Simulation summary

crystal	case	theory	remark	energy gained on bringing a Ti vacancy from far away to a neighbouring site [eV]	migration barrier into a neighboring Ti vacancy [eV]
Zr on Ti's site in amorphous Ti42Si8N50	mean over sites	PBEsol on r²SCAN geometries	not checked against measurements; a learned potential made the glass; sites were chosen for an easy hop of the host's atom	-0.03	0.79